Computed values

formula  system  theory  remark  result
fully Cl-covered Si(111) (one terminal Cl per top Si)  Ru atom (in O2Ru; bonded to 2 O, and to Cl of the surface) of reacted RuO4 (split into ClO2Ru (with Cl from the slab, on Si) and 2 × O (on Si)), coverage 0.87 per nm²  HSE06 ΔSCF on r2SCAN+rVV10 geometries  not checked against measurements; other products may be lower; less sure, as electrons probably drifted into a level that the hole pulls down; less sure for a transition metal in a compound  core-level Ru 3d5/2 binding-energy shift (relative to Ru bonded to 4 O in gaseous RuO4) -7.78 eV
bare GaN(10-10)  Ru atom (bonded to 9 C, and to Ga of the surface) of intact adsorbed RuCp2, coverage 1.01 per nm²  PBEsol ΔSCF on r2SCAN+rVV10 geometries  not checked against measurements; partly dissociated, with a bond stretched by over 18%; less sure for a transition metal in a compound  core-level Ru 3d5/2 binding-energy shift (relative to Ru bonded to 10 C in gaseous RuCp2) -0.40 eV